Calculated properties

La3Pd2Ga3 (P-62m) / r2SCAN meta-GGA / imaginary part of the interband dielectric function at 3 eV: 8.8 / imaginary part of the interband dielectric function at 5 eV: 6.9
Ag3Zn4 (Immm) / r2SCAN meta-GGA / width of the photon-energy range with hyperbolic dispersion: 0.00 eV / average interband ε₂ between 800 and 2500 nm: 14
Sc4InSbN2 (P-6m2) / r2SCAN meta-GGA / product of resistivity and electron mean free path along the least favourable axis: 42.1 ×10⁻¹⁶ Ω m²
Sm3Rh4Ge13 (Pm-3n) / r2SCAN meta-GGA / ΔE_f: -0.53 eV atom⁻¹
β-copper(II) pyrophosphate (C2/m) / HSE06 hybrid DFT / size of the largest magnetic moment inside any copper atomic sphere: 0.79 Bohr magnetons
IrPd4In5 (P4/mmm) / r2SCAN meta-GGA / 5p-projected electron count per In site in the occupied bands: 2.1 / occupied In 5p band center relative to the Fermi level: -4.14 eV
Pr3Si2O7Cl3 (P21) / r²SCAN shifted to the HSE06 gap / n_b(589 nm): 1.88 / n (λ = 589 nm, E nearly ⊥ ab): 1.89 / principal refractive index at 589 nm (5° from a): 1.90
TlCeI4 (C2/m) / r²SCAN+rVV10 / Ce magnetic moment: 1.03 Bohr magnetons
SrIn2Cl4 (C2/m) / r²SCAN+rVV10 / mean Bader charge on strontium atoms: 1.62 e / mean Bader charge on indium atoms: 0.78 e / mean Bader charge on chlorine atoms: -0.80 e
KEu4F10 (I4/m) / r2SCAN meta-GGA / ΔE_f: -4.05 eV atom⁻¹
Rb2NaPdF6 (I4/mmm) / r2SCAN meta-GGA / mean atomic volume: 15.6 Å³ per atom
CePu2O4 (Fd-3m) / r²SCAN+U / Ce–O nearest-neighbor distance: 2.35 Å / Pu–O nearest-neighbor distance: 2.39 Å
Y2Ti4Zn3N3 (C2/c) / r2SCAN meta-GGA / mean Bader charge on yttrium atoms: 1.65 e / mean Bader charge on titanium atoms: 1.42 e / mean Bader charge on zinc atoms: -1.08 e / mean Bader charge on nitrogen atoms: -1.91 e
Nb4GaC2N (P-6m2) / r2SCAN meta-GGA / volume-specific absorption cross-section σ_abs/V of a small sphere in H₂O (400–700 nm): 12 μm²/μm³ / volume-specific absorption cross-section σ_abs/V of a small sphere in H₂O (700–1350 nm): 6.5 μm²/μm³
SrCaCe2As4 (P2/m) / r²SCAN+rVV10 / ΔE_f: -1.51 eV atom⁻¹
C8H5ClO3 (P21/c) / r²SCAN+rVV10 shifted to the HSE06 gap / n_b(589 nm): 1.79 / n (λ = 589 nm, E nearly ⊥ ab): 2.04 / principal refractive index at 589 nm (4° from a): 2.08
Ag5Au6Sb (Immm) / r2SCAN meta-GGA / mean Bader charge on silver atoms: 0.22 e / mean Bader charge on gold atoms: -0.26 e / mean Bader charge on antimony atoms: 0.46 e
Pd(PO4)(OH) (P-1) / r²SCAN shifted to the HSE06 gap / theoretical absorption threshold measured from the band-gap energy: 0.22 eV / direct absorption onset at α = 10 μm⁻¹: 3.05 eV / direct absorption coefficient at 589 nm: 0.00 per μm / η_max of an ideal 0.5 μm thick solar cell (direct transitions only): 9.5 %
Mg2IrBi (P4/mmm), 193Ir Mössbauer spectroscopy / r2SCAN meta-GGA / isomer shift at Ir nuclei with respect to a metallic Ir absorber: -0.11 mm/s
WAs2O8 (C2/m) / r²SCAN with spin–orbit coupling / valence-band spin splitting Δ_v: 0.00 meV / spin-splitting coefficient α_VB: 0.00 eV Å / conduction band spin-splitting energy: 0.00 meV / spin-splitting coefficient α_CB: 0.00 eV Å
La2CoCu3 (Pmm2) / r2SCAN meta-GGA / C44: 2.2 GPa / C55: 17.5 GPa / C66: 17.0 GPa
Li3Fe2(AsO4)3 (P21/c) / r²SCAN+U / E_hull: 8 meV per atom / calculated density: 3.86 g/cm3
MgCm2IrO6 (P21/c) / HSE06 hybrid DFT / theoretical minimum direct energy gap: 1.23 eV
YMg11Rh (C2/m) / r2SCAN meta-GGA / number of interstitial electrons per formula unit: 3.98
NaYbP2S6 (P-1) / r²SCAN+rVV10 / magnetic moment: 0.03 Bohr magnetons per atom
PdAu3 (Pmmn) / r2SCAN meta-GGA / average QTAIM atomic volume of Pd: 15.3 Å³ / average QTAIM atomic volume of Au: 17.4 Å³
CuPtWO6 (Pc) / r2SCAN meta-GGA / magnetic moment: 0.00 Bohr magnetons per atom
NaCd2InTe4 (I-42m) / r²SCAN+rVV10 shifted to the HSE06 gap / ordinary index n_o at 589 nm (E ⊥ c): 2.96 / refractive index for 589 nm light polarised parallel to the c-axis: 2.95
Cs3TlAu6S5 (P31m) / r²SCAN+rVV10 / 5p-projected electron count per Cs site in the occupied bands: 6.0 / band center ε_5p − E_VBM of occupied Cs states: -8.07 eV / 6s-projected electron count per Tl site in the occupied bands: 1.9 / band center ε_6s − E_VBM of occupied Tl states: -3.99 eV / 6p-projected electron count per Tl site in the occupied bands: 1.0 / 5d-projected electron count per Au site in the occupied bands: 9.6
(N2H6)(AsF3)F2 (Ama2) / HSE06 hybrid DFT / theoretical electronic band gap: 6.66 eV
CuFeTeO6 (P42nm) / r²SCAN+U / fully spin-polarised energy range at the top of the valence band: 0.03 eV / E_CBM(opposite spin) − E_CBM: 1.58 eV
Ba2Cu2SbP (P-6m2) / r²SCAN+rVV10 / 5p-projected electron count per Sb site in the occupied bands: 4.6 / occupied Sb 5p band center relative to the Fermi level: -2.63 eV / 3p-projected electron count per P site in the occupied bands: 4.7 / occupied P 3p band center relative to the Fermi level: -2.93 eV